Relaxed structures from a DFT study of the aqueous cleavage of the Si-Ge bond of SiF3-GeH3 (a cluster model of SiGe) by HF; 3 further explicit waters

They can include metastable forms and fragments. Learned potentials proposed many of the starting structures.

The products' complex (4 F, 1 Ge, 10 H, 3 O and 1 Si atoms, singlet), relaxed in B3LYP-D4 in a continuum of water:
19
pbc="F F F"
F 0.356 1.516 -1.37
Si 1.684 1.066 -0.468
F 2.093 2.628 -0.098
F 2.673 0.944 -1.791
Ge -2.736 -0.167 -0.801
F 2.785 0.395 0.579
O 0.503 1.059 1.049
O 0.462 -1.531 1.688
O 1.128 -0.75 -0.774
H -2.171 -0.125 0.629
H -4.135 -0.808 -0.778
H -2.833 1.261 -1.361
H 0.913 -1.266 0.051
H 1.097 -1.934 2.303
H -0.401 1.366 0.858
H 0.413 0.176 1.501
H -0.387 -1.974 1.849
H -1.809 -1.011 -1.696
H 0.363 -0.845 -1.369

An intermediate (4 F, 1 Ge, 10 H, 3 O and 1 Si atoms, singlet), relaxed in B3LYP-D4 in a continuum of water:
19
pbc="F F F"
F 1.824 -2.483 0.169
Si 1.159 -0.914 0.276
F 0.426 0.675 0.321
F 2.108 -0.403 -0.965
Ge 1.839 -0.612 2.547
F -2.149 1.386 -2.391
O -2.534 -0.411 -0.649
O -0.359 -1.51 -0.202
O -0.015 2.203 -1.783
H 2.637 -1.801 3.125
H 0.606 -0.399 3.455
H 2.717 0.652 2.695
H -1.182 1.796 -2.133
H -1.589 -0.859 -0.441
H -2.861 0.01 0.167
H -0.401 -2.467 -0.354
H -2.414 0.316 -1.347
H 0.227 1.686 -0.972
H -0.041 3.137 -1.517
